DFT results

MoOCl4 adsorbed at the bare (001) face of β-Mo2N, molecularly adsorbed at 0.69 per nm² / r2SCAN+rVV10 (remark: the surface is metastable, as it has a lower form) / net QTAIM charge of the adsorbate -1.61 e / ΔWF on adsorption 1.29 eV
borophosphosilicate glass (BPSG) with 3 B and 2 P atoms per 14 Si atoms (Si28B6P4O75 cell), one HCl molecule, lowest-energy solute site in one amorphous cell, centred 2.84 Å from the nearest atom of the solute-free host, minimum solute–host separation r(H–O) = 1.65 Å / PBE0-D3(BJ) on r2SCAN+rVV10 geometries (remark: not checked against measurements; the glass is a bond-switching model; for the intact gas, which may also react with the glass) / incorporation energy E_inc (free-gas reference, negative means bound) -0.51 eV